Simulation summary

1. Pt diffusion in the Σ9 symmetric tilt grain boundary of fcc Cu with (221) boundary plane and [1-10] tilt axis: r2SCAN meta-GGA (remark: this method missed its lab check) vacancy-mediated migration barrier of substitutional Pt on Cu sites along [1-10], as an Pt–vacancy pair 0.65 eV, vacancy-mediated migration barrier of substitutional Pt on Cu sites along [11-4], as an Pt–vacancy pair 0.65 eV, migration energy of the Pt interstitial or interstitialcy along [1-10] 0.60 eV